Simulation summary

Formula; Space group; Case; Method; Cell volume per atom [A^3/atom]
ZrPt3Si3Ge; Pm; -1% biaxial strain in the (001) plane; GGA-PBEsol; 15.7